Formula & Space group & System & Method & Result \\
\hline
Na$_2$La$_2$SbCl$_5$ & I4/mmm & at 1 GPa & r2SCAN+D3(BJ) & computed minimum direct energy gap 0.148 eV \\
CClN & I4mm & at 4.5 GPa & HSE06+D3 & computed minimum direct energy gap 5.923 eV; hole effective mass (harmonic mean over directions) 1.102 m_e \\